DFT results

At the Boltzmann equation in the hybrid HSE06 level, CuGdO<sub>2</sub> in R-3m (temperature: 300) shows a mean relative phonon linewidth at room temperature (BTE, HSE06) of 2.09 % and a coherence fraction κ<sub>C</sub>/κ<sub>L</sub> at room temperature (HSE06, BTE) of 0.54 %.
At the DFT-HSE06 level, RbLaCu4O8 in Pban shows a formation energy from the elements of -1.1 eV per atom.
According to DFT-PBEsol, the (110) surface of SiO2 in Cc (remark: may be polar) has a surface energy γ of 1.9 J m⁻². In the lab, SiO2 (amorphous) shows a mean surface energy of 0.259 J/m² (296 K, surface enthalpy, dried precipitated silica gel, heat of solution calorimetry).
According to DFT-r2SCAN, Sn<sub>3</sub>Zr<sub>5</sub>O in P6<sub>3</sub>/mcm has a volumetric mass density of 7.74 g/cm³, a decomposition energy (negative if stable) of 13 meV per atom, an energy of cohesion of 5.71 eV per atom and a D(E<sub>F</sub>) of 0.55 per eV per atom.
At the r2SCAN+U level, Ti<sub>2</sub>Cr<sub>2</sub>O<sub>7</sub> in P-1 shows a volume per atom of 10 Å³/atom.
According to r2SCAN+rVV10, Sc7InSn4Se16 in R3m has a net magnetization of 0.0 μ_B/atom.
According to HSEsol, O2F2 in C2 has a formation energy from the elements of 0.0 eV per atom.
According to a learned potential, on a structure that the potential relaxed and DFT didn't, Cu<sub>12</sub>Pd<sub>3</sub>Si<sub>4</sub> in I-43d has a volume of the MLFF-optimized structure without DFT optimization of 12.29 Å³/atom, an energy of formation ΔE<sub>f</sub> from a machine-learned interatomic potential at the geometry optimized with that potential rather than DFT of -0.167 eV per atom and a ΔE<sub>MLIP</sub> vs. competing phases (MLIP-relaxed, not DFT-relaxed) of 55 meV per atom.
At the DFT-r2SCAN level, the (120) surface of TmFe4Si2 in Pnnm shows a surface energy γ of 2.0 J m⁻².
At the DFT-r2SCAN level, Li4Al3Ti3Nb5O25 in Cm (no spin) shows a volume per atom of 12 Å³/atom.
According to DFT-PBEsol, Sn<sub>4</sub>Au<sub>3</sub>PtY<sub>4</sub> in P-43m has a volume per atom of 24 Å³/atom.
According to r2SCAN+rVV10, BiSb<sub>3</sub>I<sub>2</sub> in C2/m has a net magnetization of 0.0 μ_B/atom.
According to Boltzmann equation in r2SCAN, NiAs-type vanadium monotelluride (temperature: 300) (remark: without scattering by spins) has a directionally averaged lattice contribution to the thermal conductivity at room temperature (DFT, r2SCAN) of 11.2 W/mK, a r2SCAN BTE phonon thermal conductivity κ<sub>ph</sub> in the direction of poorest heat conduction at room temperature of 10.96 W/mK and a r2SCAN Boltzmann-transport lattice thermal conductivity anisotropy (highest/lowest direction) at room temperature of 1.06.
According to r2SCAN+rVV10, IrNi<sub>2</sub>Ba<sub>2</sub> in R-3m has a net magnetization of 0.0 μ_B/atom.
At the DFT-PBEsol level, PtIr<sub>2</sub>Ni<sub>2</sub> in I4/mmm (wavelength: 633, thickness: 10) shows a b* (yellowness/blueness) of 4, a C* of 4, a planar-surface α<sub>s</sub> of 21 %, a daylight transmittance at a film thickness of 10 nm of 14 %, a spectral width of the hyperbolic region of 0.00 eV and a reflectance contrast between polarisations at 633 nm of 1 points.
At the r2SCAN, at 300 K with vibrations level, Mn<sub>2</sub>GeAs<sub>3</sub> in Imm2 shows a r2SCAN volume at room temperature including vibrational effects of 23.42 Å³/atom.